Simulation summary

formula  symmetry  system  theory  remark  result
Sr2HfPbO6  P4/mmm  -  DFT-PBEsol  doubtful  directionally averaged hole effective mass (harmonic mean) 0.567 m₀
Mg2PBr  P3m1  -  DFT (LDA)  doubtful  directionally averaged hole effective mass (harmonic mean) 0.380 m₀
LaYAl2O6  R32  [0001] axis strained uniaxially by +2.4%  vdW-DF-cx  -  directionally averaged hole effective mass (harmonic mean) 1.671 m₀
Ga2AlNP2  Imm2  -  DFT-PBEsol  -  directionally averaged hole effective mass (harmonic mean) 0.212 m₀
Pd3P2S8  P-3m1  -  GLLB-SC  -  directionally averaged hole effective mass (harmonic mean) 1.535 m₀
ZnSnO3  R32  -  DFT-PBEsol  -  directionally averaged hole effective mass (harmonic mean) 1.653 m₀
LaPb2TaO6  C2/m  -3% (001) biaxial strain  DFT-PBEsol  -  directionally averaged hole effective mass (harmonic mean) 0.838 m₀; strain energy Es 13.65 meV per atom; mean in-plane stress σ∥ (positive = tensile) -4.838 GPa
ordered Sn0.5Ge0.5Se  Pmc2_1  (001)-plane biaxial strain: +1.5%, cell clamped out of plane  DFT (LDA)  -  directionally averaged hole effective mass (harmonic mean) 0.408 m₀